Computed values

Compound, Symmetry, System, Theory, Result
TiMnIrGe, "F4̄3m, no. 216", "neutral iridium-site vacancy (V_{Ir}), 32-atom supercell", PBEsol+DMFT, largest long-lived d-shell local moment in the paramagnetic state 2.884 μB; largest instantaneous d-shell magnetic moment 3.181 μB
In₇P₄As₃, "Cm, no. 8", -, DFT (r2SCAN), ΔH_f -0.38 eV per atom
Ag₂Cu, "P4/nmm, no. 129", "(001)-oriented surface, 11.1 Å thick", hybrid DFT (HSE06), calculated band gap E_g 0.00 eV
Ba₂ScAgO₄, "P4/mmm, no. 123", -, r2SCAN-L, calculated widest DOS gap near the Fermi level E_F 2.086 eV; calculated HOMO-LUMO gap 2.086 eV
Cd5Zn2Se2Te5, R3m, -, DFT (r2SCAN), calculated widest DOS gap near the Fermi level E_F 0.657 eV; calculated HOMO-LUMO gap 0.657 eV
Pt₄CuGa, "C2/m, no. 12", "(100)-oriented surface, 11.0 Å thick", optPBE-vdW, density of states within about 0.2 eV of the Fermi energy 0.708 states/eV per atom
TiRu₃P₂, "Pmc2₁, no. 26", "(010)-oriented surface, 13.6 Å thick", DFT (r2SCAN), mean nearest-neighbour distance 2.330 Å; slab thickness between the outermost nuclei 12.00 Å; minimum interatomic distance 2.215 Å
Ir5In3, Cmmm, -, optPBE-vdW, density of states within about 0.4 eV of the Fermi energy 0.891 states/eV per atom